First-principles data

Compound & Symmetry & System & Theory & Remark & Result \\
\hline
diamond-cubic Ge & Fd-3m & interstitial In, in the lowest form on its migration path & HSE & a rival form or path lies close; the same calculation in r2SCAN missed its lab check & lowest of the three principal elastic dipole components, charge +1, Fermi level pinned to the VBM (positive = lattice dilation) 11.5 eV; intermediate principal value of the force dipole tensor (elastic dipole, positive for dilation of the crystal) in the +1 charge state, E$_F$ at the valence band top 11.5 eV; elastic dipole tensor, max. principal value (q = +1, E$_F$ at VBM, > 0 for expansion) 17.8 eV \\
monoclinic ZrO2 & P21/c & Ge on Zr's site, charge +1, spin 1/2, about C1 symmetry, nucleus: O with 4 Zr at 2.15 to 2.29 Å, 2.53 Å from the atom with the most spin & HSE & - & ¹⁷O Fermi contact term -5.60 MHz; anisotropic ¹⁷O hyperfine coupling constant b (A∥ = a + 2b) -4.11 MHz; spin density integrated over the atom's Voronoi cell 0.021 electrons; spin-up minus spin-down s occupation in the atom's PAW sphere 0.001 electrons; N$_p$↑ − N$_p$↓ in the atom's PAW sphere 0.020 electrons \\
pristine Pt(111) & - & ordered monolayer of the thiol C18H38S (R-SH → RS* + ½ H2, R = octadecyl), 4.28 molecules/nm², 2 per cell & BEEF-vdW on rev-vdW-DF2 geometries & not checked against measurements & ΔE$_{rxn}$ per molecule (vs uncoated surface + gas, negative if favourable) -2.21 eV; Φ$_{bare}$ 5.92 eV \\
the aqueous cleavage of the Si-O bond of Si(CH3)3-OSiH3 (a cluster model of a low-k organosilicate) by water (helped by HF) & - & 3 further explicit waters, etchant at 1 mol/L, direct path with no adduct & ωB97M-V/SMD//B3LYP-D4 & this method missed its lab check & G$_{rel}$ of the reactant complex (RC) at 25 °C, with the infinitely separated reactants set to zero 26.7 kJ/mol; G(TS) − G(separated reactants) at 25 °C for forming Si-O, breaking Si-O and transferring 5 H 108.2 kJ/mol; Gibbs free energy of the product complex relative to the separated reactants at 25 °C 42.1 kJ/mol \\
amorphous Al2O3 with 7.2 OH per nm² & - & surface O atom (bonded to H and Al, and to Ga of the adsorbate; 0.6 Å below the adsorbate-free surface's top heavy atom) beside intact adsorbed GaEt3, coverage 0.90 per nm² & r²SCAN+rVV10 & one small patch, and a learned potential made the glass; the surface is metastable, as it has a lower form & bond length d(O-H) 0.96 Å; bond length d(O-Al) 1.83 Å; r(O_surf–Ga_ads) 2.07 Å \\
cubic Li$_2$PtGa & F-43m & - & r²SCAN & not checked against measurements & A$_{FS}$ (sum of spin-up and spin-down) 35.5 Å⁻²; average carrier speed at the Fermi level 10.1 ×10⁵ m/s; N(E$_F$) 0.329 states/(eV atom) \\
substrate-free HfO$_2$ film 3 cation layers thick, cut parallel to the (001) plane of the tetragonal P42/nmc crystal & - & indices based on a 3.6 × 3.6 × 5.2 Å unit cell, bare surfaces, symmetry preserved & r²SCAN+rVV10 & the same calculation in HSE06 missed its lab check; keeps its phase only while its symmetry is held; the k-mesh can miss a band edge & ionisation potential from the bulk valence band maximum averaged over the two faces 8.07 eV \\
aqueous [Fe(OH)(H2O)5]⁺ & - & octahedral, quintet & ωB97M-V/SMD//B3LYP-D4 with no outer waters & - & Fe partial atomic charge (IAO) 1.40 e; average IAO charge per water ligand 0.07 e; hydroxo ligand charge q(OH) from IAO population analysis -0.77 e; IAO charge on the most positive H 0.430 e; unpaired spin population on the Fe atom 3.77 \\